- NiNbO4 (C2/m), (001) surface, 6.1 Å film: r2SCAN meta-GGA E$_{vac}$ − E$_{CBM}$ 6.7 eV
- Pd5SnGe (P4/mmm), Mg substituting for Sn, 1 in 4: GGA-PBEsol substitutional energy 0.1 eV
- BaCaZnBi2 (Cmc21): vdW-DF3-opt1 (remark: doubtful: the gap is so narrow that the bands may be crossed or inverted) calculated E$_{gap}$ 0.1 eV
- La$_2$ScPd$_4$Sb$_3$ (P$\bar{4}$m2, no. 115): GGA-PBEsol incompressibility 100 GPa